{"formula": "Mo3WSe8", "sg": "P-6m2", "case": "(0001) biaxial strain, ε = -1%", "xc": "MGGAC", "direction-averaged hole mass m_h (harmonic mean) [m_e]": 1.134}
{"formula": "titanium nitride bromide", "sg": "R-3m", "xc": "LDA", "direction-averaged hole mass m_h (harmonic mean) [m_e]": 0.756}
{"formula": "BiGaIr2Nb2", "sg": "I-42d", "xc": "LDA", "direction-averaged hole mass m_h (harmonic mean) [m_e]": 0.436}
{"formula": "LiSbO2", "sg": "P2_1/m", "xc": "r2SCAN+D3(BJ)", "direction-averaged hole mass m_h (harmonic mean) [m_e]": 1.018}
{"formula": "elemental sulfur", "sg": "P3_221", "case": "pressurized to 0.5 GPa", "xc": "GLLB-SC", "direction-averaged hole mass m_h (harmonic mean) [m_e]": 1.730}
{"formula": "Hf2LaKO6", "sg": "P4/mmm", "xc": "GGA-PBEsol", "remark": "doubtful", "direction-averaged hole mass m_h (harmonic mean) [m_e]": 1.534}
{"formula": "MgPb5Se3S3", "sg": "P4/mmm", "xc": "GGA-PBEsol", "remark": "doubtful: the gap is so narrow that the bands may be inverted", "direction-averaged hole mass m_h (harmonic mean) [m_e]": 0.119}
{"formula": "Sr4PbS5", "sg": "I4/mmm", "xc": "r²SCAN", "direction-averaged hole mass m_h (harmonic mean) [m_e]": 0.264}
{"formula": "C14H12O8S4", "sg": "P-1", "case": "(001) biaxial strain, ε = -2%", "xc": "rVV10", "direction-averaged hole mass m_h (harmonic mean) [m_e]": 2.034}
{"formula": "Xe", "sg": "Fm-3m", "xc": "TPSS", "direction-averaged hole mass m_h (harmonic mean) [m_e]": 2.189}
{"formula": "C20H17ClN2O4", "sg": "P1", "case": "at 3 GPa", "xc": "r2SCAN+D3(BJ)", "remark": "doubtful", "direction-averaged hole mass m_h (harmonic mean) [m_e]": 2.458}
{"formula": "Pb2BaTe3", "sg": "P-3m1", "xc": "LDA", "direction-averaged hole mass m_h (harmonic mean) [m_e]": 0.232, "Hill shear modulus [GPa]": 23.17, "VRH Young's modulus [GPa]": 59.14, "elastic constant C11 [GPa]": 72.76, "elastic constant C12 [GPa]": 21.06}
{"formula": "Ag3GeF7", "sg": "R3m", "case": "on the lattice of Ag3TiF7", "xc": "GGA-PBEsol", "remark": "doubtful", "direction-averaged hole mass m_h (harmonic mean) [m_e]": 2.809}
{"formula": "C4Cl4S3", "sg": "P-1", "case": "pressurized to 1 GPa", "xc": "rVV10", "direction-averaged hole mass m_h (harmonic mean) [m_e]": 3.211}
{"formula": "Ga5Al3Se7S", "sg": "P3m1", "case": "at 1.5 GPa", "xc": "mTASK", "direction-averaged hole mass m_h (harmonic mean) [m_e]": 1.173}
{"formula": "CoHgCsH6", "sg": "P312", "case": "pressurized to 3 GPa", "xc": "GLLB-SC", "direction-averaged hole mass m_h (harmonic mean) [m_e]": 0.976}
{"formula": "Tl4HClBr2", "sg": "P2/m", "xc": "GGA-PBEsol", "direction-averaged hole mass m_h (harmonic mean) [m_e]": 0.464, "Hill shear modulus [GPa]": 6.57, "VRH Young's modulus [GPa]": 17.74, "Voigt-Reuss-Hill Poisson ratio ν_VRH": 0.349, "longitudinal sound velocity v_l (polycrystalline) [km/s]": 2.008}
{"formula": "AlSc3O6", "sg": "R3", "xc": "r²SCAN", "remark": "doubtful", "direction-averaged hole mass m_h (harmonic mean) [m_e]": 1.412}
{"formula": "brownmillerite-type In2Sr2O5", "case": "-0.5% [010] uniaxial strain", "xc": "r²SCAN", "remark": "doubtful", "direction-averaged hole mass m_h (harmonic mean) [m_e]": 0.739}
{"formula": "SnTi2PbO6", "sg": "Fm-3m", "xc": "GGA-PBEsol", "direction-averaged hole mass m_h (harmonic mean) [m_e]": 0.380, "Hill shear modulus [GPa]": 95.68, "VRH Young's modulus [GPa]": 245.9, "elastic constant C11 [GPa]": 319.1, "elastic constant C12 [GPa]": 126.2}
{"formula": "α-strontium metasilicate", "sg": "C2/c", "case": "+1.2% [010] uniaxial strain", "xc": "r²SCAN", "remark": "doubtful", "direction-averaged hole mass m_h (harmonic mean) [m_e]": 4.553}
{"formula": "YSb2O4Cl", "sg": "P4/mmm", "xc": "r²SCAN", "direction-averaged hole mass m_h (harmonic mean) [m_e]": 0.786, "Hill shear modulus [GPa]": 46.28, "VRH Young's modulus [GPa]": 117.5, "elastic constant C11 [GPa]": 197.7, "elastic constant C12 [GPa]": 107.4}
{"formula": "PbCd2Se2Te", "sg": "P3m1", "xc": "WC", "direction-averaged hole mass m_h (harmonic mean) [m_e]": 0.433}
{"formula": "Ca4SbBr5", "sg": "C2/m", "case": "+3% strain along [010], no Poisson relaxation", "xc": "GGA-PBEsol", "direction-averaged hole mass m_h (harmonic mean) [m_e]": 0.561, "energy relative to the unstrained structure [meV per atom]": 4.036, "uniaxial tensile stress (negative in compression) [GPa]": 1.296}